DFT results

AgCSO3F3 (R-3) | r2SCAN+rVV10 | B$_0$: 17 GPa
YAgOTe (P4/nmm) | DFT-r2SCAN | average volume per atom: 20 Å^3/atom
CsAg2VO4 (I-42m) | r2SCAN+rVV10 | average volume per atom: 16 Å^3/atom
intermetallic NiIn$_3$ (P4$_2$/mnm) | RPBE (remark: relaxed again to a volume 8% larger than its try's) | DFT (RPBE) adsorption energy for H*: -0.02 eV
aluminum carbide AlC$_8$ (P6/mmm) | DFT-r2SCAN | average volume per atom: 13 Å^3/atom
intermetallic BaAg$_2$Au$_3$ (P6/mmm) | DFT (LDA) | average volume per atom: 21 Å^3/atom
indium aluminum phosphide InAl$_3$P$_4$ (Pmn2$_1$), (100) surface | DFT-r2SCAN | surface energy per unit area: 0.9 J/m²
Hg$_3$CdIn$_3$Ga$_3$Sn$_4$P$_{14}$ (C2) | r2SCAN+rVV10 | theoretical density: 5.38 g/cm^3 | decomposition energy (negative if stable): 30 meV atom⁻¹ | E$_{coh}$ per atom: 3.20 eV/atom
Mg$_6$AsPN$_2$ (I$\bar{4}$2m) | r2SCAN+rVV10 | net magnetization: 0.0 Bohr magnetons per atom
Re$_7$CN$_2$ (P6$_3$/mmc) | DFT-r2SCAN | formation energy: 0.0 eV/atom
(001) ThNH surface (P4/nmm) | DFT-r2SCAN (remark: may be polar) | surface energy per unit area: 2.1 J/m²
tantalum manganese silicide TaMn$_7$Si$_8$ (R3) | DFT-r2SCAN (remark: the magnetic order is undecided) | net magnetization: 0.0 Bohr magnetons per atom
Cd$_2$Sb$_3$I (C2/c) | an optimally tuned hybrid (PBE-based) | optimally tuned α$_{SR}$: 25.9 % | spatial spread of the Wannier orbital on which the hybrid functional is tuned: 5.50 Å²
Ti$_3$BN (P2$_1$/m) | DFT-r2SCAN | theoretical density: 4.77 g/cm^3 | decomposition energy (negative if stable): 46 meV atom⁻¹ | E$_{coh}$ per atom: 6.18 eV/atom | N(E$_F$): 0.62 per eV per atom
indium selenide In$_2$Se$_7$ (P2$_1$2$_1$2$_1$) | r2SCAN+rVV10 | energy of exfoliation: 19.7 meV/Å^2
Ba7Bi3 (I4/mmm), (110) surface | r2SCAN+rVV10 | surface energy per unit area: 0.4 J/m²